First-principles data

[transition-state theory on rev-vdW-DF2//r²SCAN+rVV10] bare TiN(100), reaction [C5H7O2]* + Ru(EtCp)(NC4H4) → EtCp* + [C5H7O2]Ru(NC4H4)* (Ru(EtCp)(NC4H4) = (ethylcyclopentadienyl)(pyrrolyl)ruthenium) at a full inhibitor layer of acetylacetone (enol) (bound by Hacac → C5H7O2* + ½ H2; 3.4 per nm²), 1.78 nm² cell, gas at 10 Pa (remark: not checked against measurements; from a constrained structure, not a true saddle; its electronic state is in doubt; the final products' energy is unknown; with estimated vibrations): log10(r_net / s⁻¹) per site at 150 °C, competing reactions neglected = -78.8, log10(r_net / s⁻¹) per site at 250 °C, competing reactions neglected = -63.9, log10(r_net / s⁻¹) per site at 350 °C, competing reactions neglected = -53.8
[transition-state theory on r²SCAN+rVV10] amorphous HfO2 with 6.7 OH per 100 Å² of surface, reaction O-H* + Y(MeCp)3 → O-Y(MeCp)2* + MeCpH (Y(MeCp)3 = tris(methylcyclopentadienyl)yttrium) at a full inhibitor layer of aniline (bound by aniline + OH* → C6H6N* + H2O; 4.2 per nm²), 1.19 nm² cell, gas at 10 Pa (remark: not checked against measurements; a surface atom is drawn up, over an unknown barrier; from a constrained structure, not a true saddle; one patch of a glass that a learned potential made; with estimated vibrations): Arrhenius activation energy of the reaction from the adsorbed state at 250 °C = 3.26 eV, log10 of the forward prefactor in s⁻¹ at 250 °C, with the adsorbed state as the initial state = 11.1, log10(k/s⁻¹) from the adsorbed state at 250 °C = -20.3, base-10 logarithm of the reactive sticking coefficient, 250 °C = -31.2
[r²SCAN+rVV10] monoclinic ZrO2(-111), hydroxylated (4.5 bridging OH per nm²), bis(acetylacetonato)dicarbonylruthenium adsorbed, 1.33 nm² cell (remark: crowded by its periodic images; includes a rearrangement of the surface; the adsorbed molecule has a nearly broken bond): adsorption-induced dipole moment per cell, positive if its positive end points away from the surface = 0.47 e Å, ZPE correction to E_ads = 0.05 eV, adsorption entropy ΔS_ads at 250 °C and 1 bar, harmonic approximation = -260 J/(mol K)
[transition-state theory on rev-vdW-DF2//r²SCAN+rVV10] bare Cu(111) slab, reaction HfCl4 → HfCl3* + Cl* at a full inhibitor layer of CF3COOH (bound by CF3COOH → C2O2F3* + ½ H2; 6.1 per nm²), less one molecule per cell,, 1.48 nm² cell, gas at 10 Pa (remark: not checked against measurements; from a constrained structure, not a true saddle; the inhibitors move aside, over an unknown barrier; the top may be a constrained point on the way into the layer; with estimated vibrations): log10(k/s⁻¹) from the adsorbed state at 250 °C = 8.1, log10 of the backward rate constant (s⁻¹) at 250 °C = 2.7, log10 of the forward turnover frequency in s⁻¹ at 250 °C, neglecting the reverse reaction = -0.8
[rev-vdW-DF2//r²SCAN+rVV10] bare Ru(0001) slab, reaction HfCl4 → HfCl3* + Cl* at a full inhibitor layer of CF3C2H4SH (bound by CF3C2H4SH → C3H4SF3* + ½ H2; 5.7 per nm²), less one molecule per cell,, 1.57 nm² cell (remark: not checked against measurements; the inhibitors move aside, over an unknown barrier; the reference layer relaxed to a lower form): reaction energy to the adsorbed products, relative to the separated reactants = -0.37 eV
[transition-state theory on ωB97M-V//r²SCAN+rVV10] amorphous SiO2 with 4.1 OH per 100 Å² of surface, reaction Ru(tmm)(CO)3 → Ru(tmm)(CO)2* + CO (Ru(tmm)(CO)3 = tricarbonyl(trimethylenemethane)ruthenium) at a full inhibitor layer of phenol (bound by phenol + OH* → C6H5O* + H2O; 4.1 per nm²), less one molecule per cell,, 1.45 nm² cell, gas at 10 Pa (remark: not checked against measurements; from a constrained structure, not a true saddle; one patch of a glass that a learned potential made; the constraint may raise the top; the slab has a lower form; with estimated vibrations): log10(k/s⁻¹) from the adsorbed state at 250 °C = -10.5
[optB88-vdW//r²SCAN+rVV10] bare W(110) slab, reaction [C6H5N]H* + LaCp3 → [C6H5N]La(C5H5)2* + CpH (LaCp3 = tris(cyclopentadienyl)lanthanum) at a full inhibitor layer of aniline (bound by aniline → C6H6N* + ½ H2; 2.7 per nm²), 1.48 nm² cell (remark: not checked against measurements): transition-state energy relative to the separated reactants = 0.27 eV, activation energy Ea referenced to the adsorbed state = 1.60 eV, reaction energy to the adsorbed products, relative to the separated reactants = -0.36 eV, ΔE_rxn (separated reactants → separated products) = 0.39 eV
[transition-state theory on HSE06-D3(BJ)//r²SCAN+rVV10] Si3N4 (amorphous, 4.3 F and 4.3 NH per nm² of surface), reaction N-H* + Hf(OtBu)4 → N-Hf(OtBu)3* + tBuOH (Hf(OtBu)4 = tetrakis(tert-butoxo)hafnium), 1.16 nm² cell, gas at 10 Pa (remark: r2SCAN+rVV10 missed its lab check on sticking probabilities; crowded by its periodic images; its edge-sharing tetrahedra may be unusually reactive; one patch of a glass that a learned potential made; the slab has a lower form): log10(r_net / s⁻¹) per site at 150 °C, competing reactions neglected = 2.3, log10(r_net / s⁻¹) per site at 250 °C, competing reactions neglected = 0.8, log10(r_net / s⁻¹) per site at 350 °C, competing reactions neglected = -0.2, log10(r_net / s⁻¹) per site at 450 °C, competing reactions neglected = -0.9
[HSE06-D3(BJ)//r²SCAN+rVV10] wurtzite CoO(0001) with 5.7 bridging OH per nm² (a model of native cobalt oxide), full inhibitor layer of trimethoxy(propyl)silane (bound by Si(nPr)(OMe)3 + H* → SiC5H13O2* + CH4O), 1.40 nm² cell, 2.8 molecules per nm² (remark: r2SCAN+rVV10 missed its lab check on layers' densities and losses): mean reaction energy, ΔE_rxn, per molecule = -1.05 eV